{"compound": "amorphous HfO2 with 6.7 OH per 100 Å² of surface", "system": "HfI4 adsorbed, slab cell with a surface area of 1.19 nm²", "method": "r2SCAN+rVV10", "remark": "not checked against measurements; one patch of a glass that a learned potential made", "molecular adsorption energy (negative if bound) [eV]": -2.93}